Computed values

At the r2SCAN level, a rubidium substitutional on barium (Rb$_\text{Ba}$) in trigonal Na$_3$Ba$_3$SbBi$_2$ (space group P31m) (1 of 9 replaced) shows a lattice constant a of 8.647 Å, a lattice constant c of 5.129 Å, a mean dopant-site bond length (CN = 15) of 4.034 Å and a relative change in volume per atom of 0.671 %.

At the r²SCAN+SOC level, neutral antisite titanium on the zirconium sublattice (Ti$_\text{Zr}$) in cubic ZrTi$_3$N (space group Pm-3m) (relative to the pure elements, supercell of 35 atoms) (remark: doubtful: it includes the strain energy of another functional's geometry) shows a defect formation energy of -0.3 eV.

At the PBEsol level, Al substituting for Ga (site 3 of 4) in Ga2PAs (space group P1) (under +2% of biaxial strain in the (010) plane ({110} on the underlying cubic axes), 1 in 16) (remark: doubtful) shows a substitution energy E$_{sub}$ of -0.3 eV.

According to HSE06, orthorhombic TaTi$_9$Rh$_6$ (space group Cmmm) (near configuration) has a density of states N(E) averaged over approximately E$_F$ ± 0.4 eV of 0.584 states/eV per atom.

At the r²SCAN0 level, a neutral P vacancy (site 2 of 4) in InAlPSb (space group Cm) (32-atom cell) (remark: doubtful: a hybrid seldom loses a moment, so this one has probably kept a false state from its start) shows a calculated largest gap near E$_F$ of 0.298 eV, a calculated occupied-unoccupied gap of 0.000 eV, a total spin magnetic moment of the cell of 0.000 μB and a largest local magnetic moment (spin contribution) of 0.000 μB.

At the HISS level, orthorhombic La$_6$Pd$_6$Ag$_6$Al$_{11}$Ga (space group Cmm2) shows a density of states N(E) averaged over approximately E$_F$ ± 0.4 eV of 0.509 states/eV per atom.

According to PBEsol, an arsenic substitutional on tellurium (As$_\text{Te}$) (next to 1 Ti and 2 Zr) in a sheet of Zr$_3$TiTe$_8$ (1 of 24 replaced) (remark: doubtful) has a substitution energy E$_{sub}$ of 0.8 eV.

According to r2SCAN, Pt substituting for Ir in Ca2IrNiO6 (space group C2/m) (1 in 4) has a largest local magnetic moment (spin contribution) of 1.738 μB.

According to vdW-DF-cx, a (010)-oriented monoclinic CdZnSSe surface (space group Pm) (14.1 Å thick film) (remark: doubtful: it includes the strain energy of another functional's geometry) has a surface energy of 0.5 J/m^2.

According to PBEsol, a neutral H interstitial in CuRhF6 (space group R-3) (32-atom cell, from the pure elements) has a defect formation energy of -1.2 eV.

At the HSE03 level, orthorhombic Hf$_3$Ti$_2$C$_5$ (space group Immm) shows a density of states N(E) averaged over approximately E$_F$ ± 0.4 eV of 0.112 states/eV per atom.

At the PBEsol level, a (010) film of Sc5HfZn6 (about 14 Å thick ({110} on the underlying cubic axes), with Zr for the outermost Sc) shows a calculated band gap of 0.0 eV.

At the r²SCAN+rVV10 level, tetragonal Ca$_2$LaAlN (space group P4/mmm) shows a density of states N(E) averaged over approximately E$_F$ ± 0.4 eV of 0.739 states/eV per atom.

At the HSE12s level, a (10-10)-oriented hexagonal ZrTaAlC surface (space group P6$_3$mc) (5.5 Å thick film) shows a density of states N(E) averaged over approximately E$_F$ ± 0.2 eV of 0.480 states/eV per atom.

According to r²SCAN+D3(BJ), monoclinic Mo$_3$VS$_2$Se$_6$ (space group Pm) has an average volume per atom of 20 A^3/atom.

At the HISS level, the (11-20) surface of Ga2Al2N3P (space group R3m) (4.9 Å film) shows a calculated band gap of 2.1 eV.

At the PBEsol level, a (11-20)-oriented rhombohedral Co$_2$PdNi$_4$ surface (space group R3m) (5.0 Å thick film) shows a density of states N(E) averaged over approximately E$_F$ ± 0.2 eV of 1.517 states/eV per atom, a spin polarization P close to the Fermi level of -76.15 % and a largest local magnetic moment (spin contribution) of 1.936 μB.

According to HSE06, a neutral Se vacancy (4-fold site) in a sheet of HfSe3 (32-atom cell, Hf-rich) (remark: doubtful: it includes the strain energy of another functional's geometry) has a defect formation energy of 1.6 eV.

According to LDA, Pt6Cu2Zn (space group Fmmm) has a density of states N(E) averaged over approximately E$_F$ ± 0.4 eV of 0.898 states/eV per atom.

At the SevenNet-0 (machine-learned potential) level, a neutral C interstitial in MnPt8 (space group I4/mmm) (27-atom cell, Mn-rich) shows a defect formation energy of 1.6 eV.

At the vdW-DF-cx level, a (110)-oriented monoclinic Nb$_3$CN$_2$ surface (space group P2$_1$) (8.8 Å thick film) (remark: doubtful: it includes the strain energy of another functional's geometry) shows a surface energy of 3.4 J/m^2.

According to MACE-MPA-0 (machine-learned potential), Lu5Ir2 (space group C2/c) has an enthalpy of formation of -0.7 eV/atom.

At the MACE-MPA-0 (machine-learned potential) level, Sc4In4Te7Se (space group R3m) shows an enthalpy of formation of -0.9 eV/atom.

At the HSE06 level, tetragonal La$_4$Al$_2$O (space group I4/mmm) shows an average volume per atom of 29 A^3/atom.

At the PBEsol level, Ta substituting for Zr (next to 1 B and 5 N) in Zr5BN4 (space group I4/m) (1 in 15) shows a substitution energy E$_{sub}$ of 1.3 eV.

At the r²SCAN-L level, rhombohedral BaSr$_2$Mg$_2$In$_2$ (space group R-3m) shows a density of states N(E) averaged over approximately E$_F$ ± 0.2 eV of 0.490 states/eV per atom.

According to GW (G0W0@r²SCAN), monoclinic WMoS$_2$Te$_2$ (space group P2/m) has a calculated band gap of 0.7 eV.

At the HSE06 level, a niobium substitutional on lutetium (Nb$_\text{Lu}$) in M'-type lutetium tantalate (1 of 4 replaced) shows a calculated largest gap near E$_F$ of 3.528 eV, a calculated occupied-unoccupied gap of 1.611 eV, a total spin magnetic moment of the cell of 2 μB and a largest local magnetic moment (spin contribution) of 1.457 μB.

At the rVV10 level, L12 Pt3Sn (space group Pm-3m) shows a density of states N(E) averaged over approximately E$_F$ ± 0.4 eV of 0.347 states/eV per atom.

At the PBEsol level, a neutral tin-site vacancy (V$_\text{Sn}$) in cubic U$_3$Au$_3$Sn$_4$ (space group I-43d) (40-atom supercell) (remark: not the ground state) shows a density of states N(E) averaged over approximately E$_F$ ± 0.4 eV of 2.248 states/eV per atom, a spin polarization P close to the Fermi level of 75.07 %, a total spin magnetic moment of the cell of 22.75 μB and a largest local magnetic moment (spin contribution) of 1.890 μB.

According to BEEF-vdW, Pb substituting for Ti (14-fold site) in Ti4GeN2 (space group Cmcm) (1 in 24) has a density of states N(E) averaged over approximately E$_F$ ± 0.4 eV of 0.537 states/eV per atom.

At the HISS level, stannite Cu$_2$HgSiTe$_4$ (space group I-42m) shows a calculated largest gap near E$_F$ of 1.230 eV and a calculated occupied-unoccupied gap of 1.230 eV.